DFT results

## elementary step chain-C6* → CCCC* + C2* over Ir(111), chain-C6: a chain of bare carbon atoms
harmonic transition-state theory on r²SCAN+rVV10//rev-vdW-DF2 results
remark: the same calculation in rev-vdW-DF2 missed its lab check on barriers
200 °C forward rate constant, log10(k/s⁻¹): -7.8
300 °C forward rate constant, log10(k/s⁻¹): -4.2
400 °C forward rate constant, log10(k/s⁻¹): -1.7
base-10 logarithm of the per-site reverse rate constant in s⁻¹ at 300 °C and unit coverages: 0.6

## COOH(ads) → CO2(ads) + H(ads) on the Co(0001) surface
harmonic transition-state theory on rev-vdW-DF2 results
remark: this method missed its lab check on barriers
200 °C forward rate constant, log10(k/s⁻¹): 4.9
300 °C forward rate constant, log10(k/s⁻¹): 6.5
400 °C forward rate constant, log10(k/s⁻¹): 7.5
base-10 logarithm of the per-site reverse rate constant in s⁻¹ at 300 °C and unit coverages: 2.3

## CHNH2(ads) → CNH2(ads) + H(ads) on the Ru(10-11) surface
harmonic transition-state theory on rev-vdW-DF2 results
remark: this method missed its lab check on barriers
200 °C forward rate constant, log10(k/s⁻¹): 10.3
300 °C forward rate constant, log10(k/s⁻¹): 10.9
400 °C forward rate constant, log10(k/s⁻¹): 11.3
base-10 logarithm of the per-site reverse rate constant in s⁻¹ at 300 °C and unit coverages: 3.7

## the reaction CH2CHCH* → CH2CHC* + H* on Si-terminated PtSi(011) (axes b < a < c)
harmonic transition-state theory on r²SCAN+rVV10//rev-vdW-DF2 results
remark: the same calculation in rev-vdW-DF2 missed its lab check on barriers
200 °C forward rate constant, log10(k/s⁻¹): -10.3
300 °C forward rate constant, log10(k/s⁻¹): -6.2
400 °C forward rate constant, log10(k/s⁻¹): -3.4
base-10 logarithm of the per-site reverse rate constant in s⁻¹ at 300 °C and unit coverages: 2.1

## elementary step SiCl2CH3* + * → CH3* + SiCl2* on Ni(111)
harmonic transition-state theory on RPBE//rev-vdW-DF2 results
200 °C forward rate constant, log10(k/s⁻¹): 3.8
300 °C forward rate constant, log10(k/s⁻¹): 5.3
400 °C forward rate constant, log10(k/s⁻¹): 6.3
base-10 logarithm of the per-site reverse rate constant in s⁻¹ at 300 °C and unit coverages: 7.0

## CH3CH(CH3)NC(CH3)NC(CH3)CH3(ads) → CH3CH(CH3)NC(CH3)NC(CH2)CH3(ads) + H(ads) on the Cu(111) surface
harmonic transition-state theory on optB88-vdW//rev-vdW-DF2 results
remark: the same calculation in rev-vdW-DF2 missed its lab check on barriers
200 °C forward rate constant, log10(k/s⁻¹): 9.0
300 °C forward rate constant, log10(k/s⁻¹): 9.9
400 °C forward rate constant, log10(k/s⁻¹): 10.6
base-10 logarithm of the per-site reverse rate constant in s⁻¹ at 300 °C and unit coverages: 7.8
log10 of the reactive sticking coefficient at 300 °C: -0.7

## reaction MoH2Cp2* + O* → MoH2(Cp)* + cyclo[CH(O)CHCHCHCH]* on Mo(110)
harmonic transition-state theory on rev-vdW-DF2 results
remark: this method missed its lab check on barriers; a lower minimum lies just before the saddle
log10 of the forward rate constant in s⁻¹ at 200 °C, per site at unit coverages: 4.0
log10 of the forward rate constant in s⁻¹ at 300 °C, per site at unit coverages: 5.7
log10 of the forward rate constant in s⁻¹ at 400 °C, per site at unit coverages: 6.9

## the reaction SiIOCH(CH2N(CH3)2)(CH3)* → SiOCH(CH2N(CH3)2)(CH3)* + I* on Ni-terminated δ-Ni2Si(100) (axes b < a < c)
harmonic transition-state theory on rev-vdW-DF2 results
remark: this method missed its lab check on barriers; the saddle is mainly another motion than the bond's breaking
200 °C forward rate constant, log10(k/s⁻¹): 10.7
300 °C forward rate constant, log10(k/s⁻¹): 11.0
400 °C forward rate constant, log10(k/s⁻¹): 11.2
base-10 logarithm of the per-site reverse rate constant in s⁻¹ at 300 °C and unit coverages: 7.0

## reaction cyclo[CH(SiCl2)CHCHCHCH]* → cyclo[CH(SiCl)CHCHCHCH]* + Cl* on Si-terminated hexagonal MoSi2(10-11)
harmonic transition-state theory on rev-vdW-DF2 results
remark: this method missed its lab check on barriers
200 °C forward rate constant, log10(k/s⁻¹): 11.3
300 °C forward rate constant, log10(k/s⁻¹): 11.6
400 °C forward rate constant, log10(k/s⁻¹): 11.7
base-10 logarithm of the per-site reverse rate constant in s⁻¹ at 300 °C and unit coverages: 8.5

## SiCl3CH2CHCH2* → CH2CHCH2* + SiCl3* on Co/Si-terminated CoSi2(110)
harmonic transition-state theory on optB88-vdW//rev-vdW-DF2 results
remark: the same calculation in rev-vdW-DF2 missed its lab check on barriers; only an estimate, as no saddle converged
200 °C forward rate constant, log10(k/s⁻¹): 0.5
300 °C forward rate constant, log10(k/s⁻¹): 2.6
400 °C forward rate constant, log10(k/s⁻¹): 4.1
base-10 logarithm of the per-site reverse rate constant in s⁻¹ at 300 °C and unit coverages: 0.0
log10 of the reactive sticking coefficient at 300 °C: -4.2

## elementary step CHCHCHC(ad) → CHCHC(ad) + CH(ad) on HfSi(210) terminated by Si atoms (axis order b < c < a)
harmonic transition-state theory on RPBE//rev-vdW-DF2 results
200 °C forward rate constant, log10(k/s⁻¹): -1.6
300 °C forward rate constant, log10(k/s⁻¹): 0.9
400 °C forward rate constant, log10(k/s⁻¹): 2.8
base-10 logarithm of the per-site reverse rate constant in s⁻¹ at 300 °C and unit coverages: 3.0

## surface dissociation step AlH(CH3)Cl* + * → AlH(CH3)* + Cl* on Al/Co-terminated CoAl(110)
harmonic transition-state theory on RPBE//rev-vdW-DF2 results
200 °C forward rate constant, log10(k/s⁻¹): 11.3
300 °C forward rate constant, log10(k/s⁻¹): 11.5
400 °C forward rate constant, log10(k/s⁻¹): 11.7
base-10 logarithm of the per-site reverse rate constant in s⁻¹ at 300 °C and unit coverages: 9.6
log10 of the reactive sticking coefficient at 300 °C: 0.0